Formula	Space group	Case	Functional	Remark	Result
butanal adsorbed on bare W(110)	-	adsorbed without dissociation, 0.88/nm²	rev-vdW-DF2	the same calculation in r2SCAN+rVV10 missed its lab check	adsorption energy (negative if bound) -2.38 eV
amorphous ternary oxide containing gallium and zinc in a mole ratio of 2 to 1	-	O atom (bonded to 3 Ga; 3.86 Å from the defect) at interstitial H (charge -1; as a hydroxyl; nearest metals Ga at 2.5 Å, Ga at 2.5 Å, Zn at 2.6 Å, Zn at 2.7 Å and Ga at 3.1 Å)	r2SCAN meta-GGA	such values missed their lab check; a learned potential made the glass; metals trap two of the electrons, and in HSE06 such forms are almost never as stable as charge +1; includes a lasting rearrangement of the glass	oxygen-17 quadrupolar coupling C_Q 5.41 MHz; electric field gradient asymmetry parameter 0.38
gas-phase dissociation Ni(CO)3(thf) → Ni(CO)3 + THF	-	thf: tetrahydrofuran	r2SCAN-D4//ωB97X-D3(BJ)	not checked against measurements	dissociation energy at 0 K 0.58 eV
monoclinic HfO<sub>2</sub>	#14	Ti<sub>Hf</sub>–O<sub>i</sub> pair, charge -2, on the O site with 3 Hf at 2.04 to 2.14 Å, atom: O with 3 Hf at 2.06 to 2.22 Å and 5 O at 2.36 to 2.60 Å, part of the defect	r2SCAN ΔSCF	such values missed their lab check	O 1s core-level binding energy shift relative to the average over O sites in the perfect crystal -1.42 eV; initial-state contribution to the O 1s core-level shift relative to the average over O sites in the perfect crystal -1.23 eV; final-state term of the O 1s CLS (referenced to the mean of all O sites in the defect-free bulk) -0.19 eV
ZnO:Se (wurtzite, 4.17% of anion sites substituted)	-	σ = 0, Zn<sub>48</sub>O<sub>46</sub>Se<sub>2</sub> supercell, monodomain	DFT-LDA	not checked against measurements	C11 212 GPa; C12 131 GPa; C13 117 GPa; C33 234 GPa; C44 37 GPa
atomic N adsorbed on α-quartz SiO2(0001) with 9.7 geminal silanols per nm²	-	θ = 0.70 nm⁻²	r2SCAN+rVV10	at best metastable, as a reacted form is lower in r2SCAN+rVV10	net atoms-in-molecules (Bader) charge on the adsorbate 0.00 e; vacuum energy level shift on adsorption -0.01 eV; absolute Hirshfeld spin moment of the adsorbate 2.90 μ_B
SiH<sub>2</sub>Cl on Ni/Si-terminated NiSi(111) in the presence of preadsorbed silicon (2.6 × 10¹⁴ atoms/cm²)	-	1.16 nm² of surface per periodic cell	optB88-vdW//rev-vdW-DF2	the same calculation in rev-vdW-DF2 missed its lab check on clean surfaces	energy of formation from SiH<sub>4</sub>(g), HCl(g) and H<sub>2</sub>(g) -1.53 eV; adsorption energy relative to that on the clean surface (positive = destabilized) 0.30 eV
gas-phase reaction TaCl5(NH2Me) → TaCl5 + MeNH2	-	-	a collision-limit estimate on ωB97M(2)//PBE0-D3(BJ)	not checked against measurements	upper-limit estimate of log10(k<sub>∞</sub> / s⁻¹) at T = 200 °C 3.3; upper-limit estimate of log10(k<sub>∞</sub> / s⁻¹) at T = 300 °C 5.9; upper-limit estimate of log10(k<sub>∞</sub> / s⁻¹) at T = 400 °C 7.7
Cl dopant at the O site of amorphous In-Zn-O with cation ratio In:Zn = 1:2	-	on the oxygen site formerly bound to zinc at 2.02 and 2.22 Å and to indium at 2.09 and 2.13 Å	HSE06 hybrid DFT	a learned potential made the glass; not checked against measurements; one site in one model; may include the glass's own relaxation; the ion has left its site, so it's more like an interstitial near a neutral vacancy	(1+/1−) transition level below the conduction band -0.20 eV
Al3Ir	P63/mmc	jump of one host Al atom into a neighboring Al vacancy, 2.76 Å jump with fractional vector 0.33, 0.67, -0.16, from the 4f Al site to an equivalent one	r2SCAN + a wind-force scattering model	this method missed its lab check; the lattice has imaginary phonons in one or more functionals; the scattering model may not suit this case; its sign is often wrong in transition metals	wind effective charge–resistivity product K for current along the hop direction (negative if the atom is pushed with the electrons) 188 uOhm cm; wind-force parameter K = Z*<sub>w</sub> ρ for c-axis current (negative when the electron wind pushes the atom along the electron flow) -63 uOhm cm; electromigration wind-force coefficient K, Z*<sub>wind</sub>·ρ, current ⊥ c (negative when the force is along the electron flow) 250 uOhm cm
Si	Fd-3m	cleavage through a sheet of Al on Si sites in the (111) plane, 1.95 Al per nm² or 1 per 4 primitive cells of the plane, neutral cell, cut between atomic planes 2.36 Å apart	r2SCAN meta-GGA	-	tensile stress across the cleavage plane when rigidly opened by 0.25 Å 16.1 GPa; tensile stress across the cleavage plane when rigidly opened by 0.45 Å 20.3 GPa; tensile stress across the cleavage plane when rigidly opened by 0.6 Å 21.0 GPa; tensile stress across the cleavage plane when rigidly opened by 0.65 Å 21.0 GPa; tensile stress across the cleavage plane when rigidly opened by 0.9 Å 19.4 GPa; tensile stress across the cleavage plane when rigidly opened by 1.4 Å 13.9 GPa
Si(CH<sub>3</sub>)<sub>2</sub>(OC(CH<sub>3</sub>)(CHC(CH<sub>3</sub>)(O)))* → Si(CH<sub>3</sub>)(OC(CH<sub>3</sub>)(CHC(CH<sub>3</sub>)(O)))* + CH<sub>3</sub>* on the Ir(111) surface	-	-	rev-vdW-DF2	not checked against measurements	reaction energy for separately adsorbed reactants and products -0.39 eV
baddeleyite (O<sub>2</sub>Zr)	-	Va<sub>Zr</sub>–H<sub>i</sub> pair, charge -3, C1 symmetry, atom: the defect's H, with 1 O as neighbours	r2SCAN meta-GGA	the structure may be metastable in r2SCAN	highest local vibrational mode (LVM) frequency with only this atom allowed to move 3251 1/cm; ν̃_E (intermediate-stiffness axis, all other atoms fixed) 936 1/cm; lowest vibrational wavenumber from the single-atom partial Hessian (all other atoms frozen) 672 1/cm
amorphous InGaZnO4	-	Ga atom (bonded to 5 O; 3.01 Å from the defect) at an O vacancy holding one H (charge -1; as H on metal; the missing O was bonded to 1 In and 2 Ga; nearest metals Ga at 1.5 Å, Zn at 1.6 Å, Zn at 2.3 Å, Ga at 2.5 Å and Ga at 3.0 Å)	r2SCAN meta-GGA	such values missed their lab check; a learned potential made the glass; metals trap two of the electrons, and in HSE06 such forms are almost never as stable as charge +1	⁷¹Ga C_Q 14.0 MHz; electric field gradient asymmetry parameter 0.34
wurtzite Zn<sub>0.67</sub>Mg<sub>0.33</sub>O doped with Y (8.33% of cation sites), charge-compensated by cation vacancies (4.17% of cation sites)	-	stress-free, Zn<sub>26</sub>Mg<sub>16</sub>Y<sub>4</sub>O<sub>48</sub> SQS supercell, one configuration, monodomain	r2SCAN meta-GGA	not checked against measurements	e33 piezoelectric coefficient 1.52 C m⁻²; e31 piezoelectric coefficient -0.76 C m⁻²; e15 piezoelectric coefficient -0.55 C m⁻²; e<sub>31</sub>,eff of a substrate-clamped thin film -1.67 C m⁻²
rhombohedral LiNbO<sub>3</sub>	#161	Cl<sub>i</sub>	r2SCAN with HSE06 band edges	a lower state may be missing; a further charge may be stable	minimum stable charge state -1 e